## rhombohedral Al4 B1 P4 Sb1 in R3m, under an applied pressure of 3 GPa
DFT (r2SCAN) results
lowest zone-center optical phonon frequency (negative if imaginary): 45.87 cm-1

## monoclinic H2 S3 Se1 Y2 in Pm, +1.5% strain along the [010] axis, no transverse cell relaxation
r2SCAN+D3(BJ) results
lowest zone-center optical phonon frequency (negative if imaginary): 63.73 cm-1

## orthorhombic francium platinum hydride (FrPtH2) in Cmcm
DFT (r2SCAN) results
lowest zone-center optical phonon frequency (negative if imaginary): 14.82 cm-1

## tetragonal K2 Li2 Se1 Te1 in P4mm, under uniaxial strain of +1.2% in the [110] direction
DFT (LDA) results
lowest zone-center optical phonon frequency (negative if imaginary): 81.47 cm-1
average high-frequency dielectric constant: 4.462
directionally averaged long-wavelength refractive index: 2.112

## TaSn2S2Se4 in P3m1
rVV10 results
lowest zone-center optical phonon frequency (negative if imaginary): 18.84 cm-1

## AuHg2AlS4 in I-42m, on the lattice of AgHg2AlS4
DFT (r2SCAN) results
lowest zone-center optical phonon frequency (negative if imaginary): -39.96 cm-1

## AuAlS2 in C2/c, +1.5% biaxial strain in the (001) plane, other dimensions held
DFT (PBEsol) results
lowest zone-center optical phonon frequency (negative if imaginary): 55.36 cm-1

## rhombohedral magnesium tin telluride (MgSnTe2) in R-3m, under an applied pressure of 0.5 GPa
DFT (r2SCAN) results
lowest zone-center optical phonon frequency (negative if imaginary): 44.96 cm-1